DFT results

r2SCAN with half a core hole predicts that an O atom (neighbours Ga at 1.92 Å (which has 5 O), In at 2.13 Å (6 O), In at 2.14 Å (6 O), In at 2.38 Å (6 O)) in amorphous In-Ga mixed oxide with a molar In-to-Ga ratio of 1:2 (quenched sample no. 3, free of defects, convolved with a 1 eV broadening function, energies calibrated on the observed peak of ZnO) (remark: not checked against measurements; a learned potential made the glass) has a peak cross-section of the O K-edge absorption (1st of 3 peaks) of 0.96 Mb, a peak cross-section of the O K-edge absorption (2nd of 3 peaks) of 0.70 Mb and a peak cross-section of the O K-edge absorption (3rd of 3 peaks) of 1.00 Mb.
r2SCAN with a full core hole gives an O atom (neighbours Ga at 1.86 Å (which has 4 O), Ga at 2.09 Å (6 O), In at 2.19 Å (6 O), In at 2.40 Å (6 O)) in amorphous In-Ga oxide (In:Ga = 3:1) (defect-free, quenched sample 6, rearranged to a lower form, 1 eV broadening, energy scale calibrated to ZnO's measured peak) (remark: not checked against measurements; a learned potential made the glass) a peak cross-section of the O K-edge absorption (1st of 6 peaks) of 0.77 Mb, a peak cross-section of the O K-edge absorption (2nd of 6 peaks) of 0.76 Mb, a peak cross-section of the O K-edge absorption (3rd of 6 peaks) of 0.85 Mb, a peak cross-section of the O K-edge absorption (4th of 6 peaks) of 0.98 Mb, a peak cross-section of the O K-edge absorption (5th of 6 peaks) of 0.52 Mb and a peak cross-section of the O K-edge absorption (6th of 6 peaks) of 0.38 Mb.